C4O2S4 in #14
functional: rVV10
electron effective mass: 2.91 m_0

GeBi2Sb2Te7 in #164
functional: hybrid DFT (HSE06)
electron effective mass: 0.15 m_0

Li6TaBiO8 in #42
functional: M06-HF
theoretical minimum direct band gap: 10.20 eV

Ba2Zn7Cd in #115, +2% [110] uniaxial strain
functional: DFT (r2SCAN)
electronic DOS in a window of about ±0.2 eV centered on the Fermi energy: 0.649 states/eV per atom
strain energy: 0.014 meV/atom
tension-positive uniaxial stress: 0.132 GPa

VNi2Zn3 in #123
functional: DFT-PBEsol
remark: without LO-TO splitting
maximum zone-center phonon frequency (no LO-TO splitting): 273 cm^-1

BaMgAu in #189
functional: hybrid DFT (HSE06)
remark: doubtful: it includes the strain energy of another functional's geometry
E_form: -0.52 eV per atom

TiReAs2 in #26
functional: MS-B86bl
remark: doubtful: it includes the strain energy of another functional's geometry
E_form: -0.44 eV per atom

MgAg2GeSe4 in #121
functional: PET-MAD-S 1.6 (machine-learned potential)
E_form: -0.53 eV per atom

Au2SnSb in #123, +1.6% [110] uniaxial strain
functional: MS-PBEl
mean atomic volume: 22.9 Å³/atom

Ca2RuO4 in Cmce
functional: DFT (r2SCAN)
magnetic moment: 0.29 μB per atom

WCo4Ti5 in #123
functional: SevenNet-0 (machine-learned potential)
incompressibility: 178 GPa

BaMg2Si2O7 in #15, -1% [100] uniaxial strain
functional: r2SCAN+D3(BJ)-ATM+SOC
theoretical minimum direct band gap: 5.620 eV

Cd4ZnHgTe6 in #1
functional: hybrid DFT (HSE06)
mean atomic volume: 34.2 Å³/atom

SrPbHgO2Cl2 in #8, in the unit cell of BaPbHgO2Cl2
functional: hybrid DFT (HSE06)
incompressibility: 18 GPa

Re3ZrS4Te4 in #160
functional: DFT (r2SCAN)
E_form: -0.61 eV per atom

MgGeO2 in #107
functional: DFT (LDA)
lowest q = 0 optical phonon frequency ν_opt (minus sign if imaginary): 167.2 cm^-1